Calculated properties

compound	symmetry	system	method	remark	result
Zn$_{3}$Se$_{2}$Te	P6$_{3}$mc	(10$\bar{1}$0) surface, thickness t = 3.5 Å	LDA	-	ionization potential 5.5 eV
Sr$_{2}$Cu$_{3}$Al$_{6}$	P$\bar{6}$2m	-	HSE06	doubtful	density of states within about 0.4 eV of the Fermi energy 0.322 states/eV per atom
Ba$_{2}$SO$_{5}$	C2	-	LDA	doubtful: the cell and its end members may not have kept one structure	mixing energy relative to BaO$_{3}$ and BaS$_{3}$ in the Aea2 structure -276.2 meV atom⁻¹
SbAsTe3	Pnma	sheet, 3 layers	HSE06+D3	-	ionization potential 5.0 eV
HfZr$_{2}$SnSe$_{8}$	P$\bar{3}$m1	neutral antisite Sn on the Hf sublattice, 48-site supercell, all Δμ = 0 relative to the elemental phases	PET-OMat-S+D3(BJ) (machine-learned potential)	-	E$_{form}$ 3.3 eV
Mn2Co4Ga2C	-	(101) film, about 8 Å thick (on the ordered crystal's own axes), with Rh for the outermost Co	HSE06	-	calculated bandgap 0.0 eV
Heusler TaCo$_{2}$Al	-	Nb-on-Al substitution, sublattice concentration 1/8	r2SCAN	-	a-axis length 5.956 Å; ⟨d⟩ from the doped site to its 8 NNs 2.598 Å; atomic volume change ΔΩ/Ω$_{0}$ 1.785 %
Pt$_{4}$Ag	R$\bar{3}$m	(10$\bar{1}$1) surface, thickness t = 4.8 Å	vdW-DF-C09	doubtful: it includes the strain energy of another functional's geometry	surface energy per unit area 2.3 J/m²
Hf$_{5}$Se$_{4}$	I4/m	I-on-Se substitution, sublattice concentration 1/12	BEEF-vdW	doubtful: it includes the strain energy of another functional's geometry	substitution energy E$_{sub}$ 1.7 eV
ordered Al$_{1.5}$In$_{0.5}$Cu	Fmm2	-	LDA	-	calculated bandgap 0.0 eV
Rh$_{3}$Ni$_{2}$CuAl$_{6}$	C2/m	Pd-on-Rh substitution (site 1 of 2), sublattice concentration 1/9	PET-OMAD-S (machine-learned potential)	-	substitution energy E$_{sub}$ 0.5 eV
ordered CdTe$_{0.75}$Se$_{0.25}$	Cm	-	GW (G0W0 from r2SCAN)	-	calculated bandgap 1.4 eV
La$_{2}$Ir$_{3}$PdAl$_{4}$	P$\bar{4}$m2	neutral antisite Pd on the La sublattice, cell size N$_{atoms}$ = 40	r2SCAN	-	mean outward relaxation of the nearest neighbours around the defect -0.060 Å; maximum displacement of a host atom from its unrelaxed position 0.157 Å
Cd$_{3}$ZnS$_{2}$Te$_{2}$	P3m1	neutral antisite Cd on the Te sublattice (next to 4 Cd), 32-site supercell, all Δμ = 0 relative to the elemental phases	LDA	doubtful: it includes the strain energy of another functional's geometry	E$_{form}$ 2.6 eV
Sc3CoAl3Sn2	P-62m	(10-10) surface, 12.0 Å film	r2SCAN+rVV10	-	surface energy per unit area 1.3 J/m²
AuAg$_{2}$	Fddd	Cu-on-Au substitution, sublattice concentration 1/8	HSE06	-	substitution energy E$_{sub}$ 0.3 eV